Calculated properties

With r2SCAN, we obtain for Nb on Mg's site in MgO (space group Fm-3m) (charge +3) (remark: such values missed their lab check, which had only other elements; the frozen core may make Mg's shifts 10 to 20% too large) an initial-state Mg 2p core-level shift (CLS) in binding energy vs. pristine bulk, mean over 9 atoms 3.1 Å from the defect centre of 1.32 eV.